Calculated properties

Task: estimate the scalar-relativistic ωB97M-V result for a two-atom system of uncharged V and Pd in free space (lowest electronic state found, head-on collision, by centre-of-mass energy) (remark: not checked against measurements).
Answer: distance of closest approach (at 1000 eV) 0.598 Å and distance of closest approach (at 3000 eV) 0.4142 Å

Task: estimate the HSE06 hybrid DFT result for a copper substitutional on hafnium (CuHf) in monoclinic HfO₂ (charge -1, spin 1, about C1 symmetry, nucleus: O with 1 Cu at 1.95 Å and 2 Hf at 2.05 to 2.06 Å, 1.95 Å from the atom with the most spin) (remark: the ground state is unsure).
Answer: net p spin on the atom (in its PAW sphere) 0.254 electrons

Task: estimate the LAK on r²SCAN geometries result for an O atom (bonded to 3 In at 2.02 to 2.26 Å) in amorphous In-Ga-Zn-O (In:Ga:Zn = 3:2:1) (defect-free, quenched sample 2) (remark: such values missed their lab check; a learned potential made the glass).
Answer: quadrupole coupling C_Q of ¹⁷O 3.90 MHz

Q: What does HSE06 on r²SCAN+rVV10 geometries give for wurtzite AlN with Mg on 16.7% of the cation sites and Zr on 16.7% of the cation sites (stress-free, one quasi-random Al32Mg8Zr8N48 cell, uniform polarization reversal through the layered hexagonal structure) (remark: not checked against measurements)?
A: The switching barrier is 103.6 meV per formula unit.

Task: estimate the PBE0-D3(BJ)//ωB97X-D3(BJ) result for the gas-phase dissociative electron attachment e⁻ + AlMe(iBu) → AlMe + iBu⁻ (remark: not checked against measurements).
Answer: thermochemical threshold energy at 0 K 1.87 eV

Q: What does r²SCAN+rVV10 give for magnesium-doped ZrO₂ in the polar Pca2_1 phase, Mg on 3.12% of cation sites with compensating V_O on 1.56% of O sites ((001) film at -3% biaxial strain, one quasi-random Zr31MgO63 cell)?
A: The effective coordination number of Mg is 5.6, the mean bond length of Mg is 2.084 Å, the effective coordination number of Zr is 6.7, the mean bond length of Zr is 2.120 Å, the effective coordination number of O is 3.4 and the mean bond length of O is 2.117 Å.

Q: What does transition-state theory on r²SCAN+rVV10 give for an individual Ru adatom on Cu(110) at +3% (tensile) in-plane biaxial strain (remark: not checked against measurements; the adatom is metastable, as it's lower once it enters or rearranges the surface; the prefactor is assumed, and may be tenfold off)?
A: The rate per path of exchange with a surface atom (25 °C) is 130000 s⁻¹, the rate per path of exchange with a surface atom (100 °C) is 3.7e+06 s⁻¹, the rate per path of exchange with a surface atom (250 °C) is 1.7e+08 s⁻¹ and the rate per path of exchange with a surface atom (400 °C) is 1.4e+09 s⁻¹.

Q: What does r2SCAN meta-GGA give for a Zn atom (bonded to 4 O; 3.29 Å from the defect) at interstitial H (charge -1; as H on metal; nearest metals Zn at 1.7 Å, Zn at 1.8 Å, In at 2.7 Å, Zn at 2.7 Å and Zn at 2.9 Å) in amorphous In-Zn oxide (In:Zn = 1:3) (remark: such values missed their lab check; a learned potential made the glass; usually not the lowest form at this charge)?
A: The quadrupole coupling C_Q of ⁶⁷Zn is -16.3 MHz and the field-gradient asymmetry η is 0.86.

Q: What does r²SCAN on r²SCAN+rVV10 geometries give for a C atom (in a molecule with no bond to the surface; bonded to 3 H and C) of intact adsorbed BuPO3H2 on SiO₂ (amorphous, 4.1 surface OH per nm²) (coverage 0.69 per nm²) (remark: one small patch, and a learned potential made the glass; the surface is metastable, as it has a lower form)?
A: The Bader charge of C (ground state) is 0.12 e, the Bader charge of C (with the core hole, counting its charge) is -1.09 e and the adsorbate's gain of Bader electrons with the core hole (which overstates the charge transfer) is 0.05.

Task: estimate the r²SCAN ΔSCF on r²SCAN+rVV10 geometries result for a C atom (bonded to 3 H and C) of intact adsorbed EtCOOH on pristine CoSi₂(111) terminated by a complete Si–Co–Si triple layer (coverage 0.91 per nm²) (remark: not checked against measurements; at best metastable, as a reacted form is lower; the hole is probably overscreened in this small cell; a charge-transfer final state, so the main line may lie higher).
Answer: core-level C 1s binding-energy shift (relative to C bonded to 3 H and C in gaseous EtCOOH, after adding the adsorbate-free surface's work function) 0.03 eV and final-state (screening) part of the C 1s shift (relative to C bonded to 3 H and C in gaseous EtCOOH, after adding the adsorbate-free surface's work function) -1.43 eV

Task: estimate the optB88-vdW//rev-vdW-DF2 result for SiClCH₃* dissociation to SiCH₃* + Cl* at the (0001) surface of cobalt (remark: the same calculation in rev-vdW-DF2 missed its lab check).
Answer: activation barrier from the adsorbed reactant 0.07 eV

Q: What does RPBE//rev-vdW-DF2 give for the reaction CCHCCHCO* → CHCCHC* + CO* on Rh(111)?
A: The activation barrier from the adsorbed reactant is 0.61 eV.

Task: estimate the r²SCAN+rVV10 result for the reaction B-O + HF → B-F + H-O of one molecule with one B-O bond in BSG (Si₃₀B₈O₇₂, B:Si = 4:15) (at one 1.36 Å bond picked as typical, with the attacked B bonded to 3 O, and the leaving O to 1 B and 1 Si at an angle of 143° to the bond) (remark: this method missed its lab check on reaction energies; the glass is a bond-switching model).
Answer: free energy of reaction (each gas at 1 bar, 25 °C) 0.13 eV, free energy of reaction (each gas at 1 bar, 400 °C) 0.66 eV and free energy of reaction (each gas at 1 bar, 900 °C) 1.33 eV

Task: estimate the DFT (PBEsol) result for the Sr₄Ti₃O₁₀ member of the Ruddlesden-Popper homologous series ((001) film at 0% biaxial strain, space group Cmce, the ideal Ruddlesden-Popper cell's axes a ≤ b) (remark: the same calculation in PBEsol on the r2SCAN+rVV10 structure missed its lab check).
Answer: optical permittivity along a 5.74, optical permittivity along b 5.74 and optical permittivity along c 5.51

Task: estimate the PBE0-D3(BJ)//ωB97X-D3(BJ) result for gaseous C2HF3 (name: trifluoroethylene) (remark: this method's mean absolute error is over its lab check's limit; the ion is at best metastable).
Answer: adiabatic electron affinity -0.58 eV

Task: estimate the harmonic transition-state theory on RPBE//rev-vdW-DF2 result for the reaction CH3NH* → CH2NH* + H* on Ru/Si-terminated CsCl-type RuSi(110).
Answer: log10 of the forward rate constant in s⁻¹ (200 °C) 1.5, log10 of the forward rate constant in s⁻¹ (300 °C) 3.4, log10 of the forward rate constant in s⁻¹ (400 °C) 4.8 and log10 of the backward rate constant in s⁻¹ (300 °C, per site at unit coverages) 8.1